Be in place of Ga at the interface of Al(001) on GaAs(001), ending in As, 1.56×10¹⁴ per cm²
functional: r²SCAN
remark: an idealized interface; this method failed its lab check on Si and Ge
energy relative to the main interface site (in place of Ga, in the interior of GaAs): 0.40 eV
energy relative to the main interface site (in place of Ga, in the sixth atomic layer of GaAs): 0.27 eV
energy relative to the main interface site (in place of Ga, in the fourth atomic layer of GaAs): 0.14 eV
energy relative to the main interface site (in place of Ga, in the second atomic layer of GaAs): 0.00 eV

Mo in place of Co at the interface of CoSi2(110) on Si(110), 1.59×10¹⁴ per cm²
functional: HSE06
remark: another sort of site lies lower; the contact is strongly strained; an idealized interface; the same calculation in r2SCAN failed its lab check
energy relative to the main interface site (in place of Co, in the first atomic layer of CoSi2): 0.00 eV
energy relative to the main interface site (as an interstitial, in the interface): -0.78 eV
energy relative to the main interface site (in place of Co, in the interior of CoSi2): 0.08 eV